First-principles data

ωB97M-V//ωB97X-D3(BJ) predicts that the gas-phase ion-pair formation e⁻ + AsPhCl2 → AsPhCl⁺ + Cl⁻ + e⁻ (remark: not checked against measurements) has a reaction threshold energy from thermochemistry at 0 K of 7.16 eV.

HSE06 on r²SCAN geometries gives a Ga atom (neighbours O at 1.80, 1.84 and 1.87 Å; nearest metal Zn at 2.89 Å; 1.73 Å from the defect) with the most spin in its sphere at an O vacancy (charge +1; the missing O was bonded to 2 Ga and 1 Zn; nearest metals Ga at 1.7 Å, Zn at 1.9 Å, Zn at 2.5 Å, Ga at 3.2 Å and Zn at 3.6 Å) in amorphous Ga-Zn oxide (Ga:Zn = 1:2) (remark: not checked against measurements; a learned potential made the glass; this method's Ga and In couplings were 30 to 70% too small in two measured radicals; the isotropic part lacks core polarization; this form is never the stable one in HSE06) a ⁶⁹Ga Fermi-contact hyperfine constant of 1414 MHz, a ⁶⁹Ga hyperfine tensor principal component with the smallest absolute value of 1346 MHz, an intermediate-magnitude principal value of the ⁶⁹Ga hyperfine tensor of 1347 MHz and a ⁶⁹Ga hyperfine principal value (largest in magnitude) of 1548 MHz.

r²SCAN+rVV10 on rescaled rev-vdW-DF2 geometries gives substitutional Mg on one Al site 5.4 Å below the Al-terminated Al3Ti(110) surface (remark: the same calculation in rev-vdW-DF2 missed its lab check on pure metals) a substitution energy E_sub (Mg on the Al site, elemental solid reference states) of 1.21 eV.

optB88-vdW//rev-vdW-DF2 gives SiCl3 transfer from adsorbed cyclo[CH(SiCl3)CHCHCHCH] to the Si-terminated (011) surface of MnP-type RhSi (indexed with b < a < c) to leave adsorbed Cp (remark: the same calculation in rev-vdW-DF2 missed its lab check) an activation energy (Ea) relative to the adsorbed reactant state of 1.54 eV and a transition-state energy referenced to the vapour-phase reactant of -0.22 eV.